First-principles data

a bilayer of α-In2Se3-type Al2Se3 (fourfold side up) on α-In2Se3-type Al2Se3 (fourfold side down) sliding from AbBcA BaCcB to AbBcA CbAaC stacking, sites lettered from the bottom, anions in capitals
functional: optB86b-vdW
remark: not checked against measurements; sensitive to the choice of valence shells
interlayer binding energy: 19.90 meV/Å²
peak interlayer shear stress: 287 MPa

amorphous mixed oxide of indium, gallium and zinc in the atomic proportions 4:2:3, Zn atom (neighbours O at 1.93, 2.03, 2.31 and 2.31 Å; H at 1.61 Å; nearest metal In at 3.16 Å; 1.61 Å from the defect) at an O vacancy with one H 3.5 Å away (charge -1; as H on metal; the missing O was bonded to 3 In and 1 Zn; the metals nearest to the vacant site are In at 1.9 Å, In at 2.2 Å, In at 2.2 Å, In at 2.4 Å and Zn at 2.9 Å)
functional: r2SCAN meta-GGA
remark: not checked against measurements; a learned potential made the glass; it may ionize in a larger cell; metals trap two of the electrons, and in HSE06 such forms are almost never as stable as charge +1; without the cell's charged background, about 0.2 eV higher per unit of positive charge; with the core hole its sign may differ
initial-state Zn 1s binding-energy shift (relative to its element's mean in the defect-free film): 0.05 eV
initial-state Zn 1s binding-energy shift (relative to the same atom without the defect): 0.16 eV

AlI₃ on Al/Sc-terminated Al₃Sc(111) with 8.6 preadsorbed Cl atoms/nm², 1.16 nm² of surface per periodic cell
functional: rev-vdW-DF2
remark: this method missed its lab check on clean surfaces; it binds differently on the clean surface
change in adsorption energy from the clean surface (positive if weaker): 1.80 eV

aqueous [Ge(C6H4NO2)(OH)5]²⁻, octahedral, singlet, ligand bound by 1 carboxyl O; ligand, in any protonation state: picolinate
functional: B3LYP-D4/C-PCM with no outer waters
highest harmonic wavenumber: 3812 cm-1

amorphous mixed oxide of indium, gallium and zinc in the atomic proportions 3:2:1, O atom (bonded to 1 In, 2 Ga and 1 Zn; 3.29 Å from the defect) at an O vacancy holding one H (charge +1; as H on metal; the missing O was bonded to 2 In, 1 Ga and 1 Zn; nearest metals In at 2.0 Å, In at 2.1 Å, Ga at 2.7 Å, Zn at 2.9 Å and Zn at 3.0 Å)
functional: r2SCAN meta-GGA
remark: not checked against measurements; a learned potential made the glass; without the cell's charged background, about 0.2 eV higher per unit of positive charge; with the core hole its sign may differ
initial-state O 1s binding-energy shift (relative to its element's mean in the defect-free film): -0.08 eV
initial-state O 1s binding-energy shift (relative to the same atom without the defect): -0.25 eV

MgO, Ge substituting for Mg (GeMg), overall spin moment 1 μB when the defect charge is +1, 0 μB when it is 0
functional: HISS
remark: one charge is never the lowest (negative U); such values missed their lab check
emission width at 0 K (electron capture at charge +1): 0.84 eV
emission width at 0 K (hole capture at charge 0): 0.75 eV

otherwise H-covered Ge(001)-2×1, reaction SiHCl3(g) → SiHCl2* + Cl* (dissociative adsorption; SiHCl2 goes to the Ge atom and Cl to the B atom) at the two atoms of one dimer (bare Ge and bare B), 2.56 nm² cell
functional: HSE06-D3(BJ)//r2SCAN+rVV10 with a ωB97M-V cluster correction
remark: not checked against measurements
adsorption energy before reaction (negative if bound): -0.52 eV

gaseous Si(nBu)F3, name: butyltrifluorosilane
functional: binary-encounter-Bethe (BEB) theory on G0W0 levels//ωB97X-D3(BJ)
remark: not checked against measurements
total electron-impact ionization cross section at 100 eV: 16.4 Å²
total electron-impact ionization cross section at 200 eV: 13.7 Å²
total electron-impact ionization cross section at 500 eV: 8.43 Å²
total electron-impact ionization cross section at 1000 eV: 5.21 Å²

O vacancy near the interface of orthorhombic Hf₀.₅Zr₀.₅O₂(100) on amorphous Al₂O₃, depth 2.8 Å into o-Hf₀.₅Zr₀.₅O₂ measured from interface 2, 2 Hf + 2 Zr coordination
functional: HSE06 hybrid DFT
remark: one site in one model
net spin moment (charge state 0): 0.00 μB
shortest distance across the vacancy, Hf-Zr (charge state 0): 3.38 Å

SiH₂Cl₂ on fluorinated hexagonal La₂O₃(0001) exposing 15.0 F per 100 Å², molecular adsorbate, areal density 0.83 nm⁻²
functional: r2SCAN+rVV10
remark: one of several forms of this termination; the surface is metastable, as it has a lower form
shortest bond from adsorbate Cl to surface La: 3.36 Å
largest change in Si-Cl bond length on adsorption: 0.017 Å
largest change in Si-H bond length on adsorption: -0.007 Å

amorphous indium gallium oxide with an atomic In:Ga ratio of 3:1, Ga atom (bonded to 5 O at 1.87 to 2.07 Å), quenched sample no. 5, free of defects
functional: r2SCAN with semicore states
remark: such values missed their lab check; a learned potential made the glass
quadrupole coupling C_Q of ⁷¹Ga: -26.8 MHz

SiH₃CH₃* dissociation into SiH₂CH₃* and H* on Si-terminated TaSi₂(101̄2) with 6.5 preadsorbed I atoms per nm², 1.53 nm² of surface per periodic cell
functional: rev-vdW-DF2
remark: this method missed its lab check on clean surfaces' barriers; an adsorbed state may be short-lived; the surface itself rearranges; the barrier may be far too high, as the path may not begin at the reactant's lowest pose; the layer rearranges into a higher form than its reference, and a lower one may exist; the search may have missed a lower arrangement of the layer; the barrier may be far too high, as the top wasn't joined to the reactant; getting through the layer probably has a higher barrier; no saddle, as the path falls straight to the products
energy of the proposed path's top above the separately adsorbed products: 0.64 eV